| Formula | Symmetry | Theory | Energy above hull [meV/atom] | Cohesive energy [eV/atom] | Density [g/cm³] |
|---|---|---|---|---|---|
| YCu3(OH)6Cl3 | P-3m1 | DFT (r2SCAN) | 0.0 | 4.03 | 3.66 |